First-principles data

compound	system	functional	average effective coordination number of Zr	mean interatomic distance from Zr to its bonded neighbors [angstrom]	average effective coordination number of O	mean interatomic distance from O to its bonded neighbors [angstrom]
orthorhombic ZrO<sub>2</sub> (space group Pbca, antipolar)	ε<sub>xx</sub> = ε<sub>yy</sub> = -1% referred to the polar phase's (111) plane, this phase's own lowest-energy orientation	r2SCAN+rVV10	6.8	2.144	3.4	2.142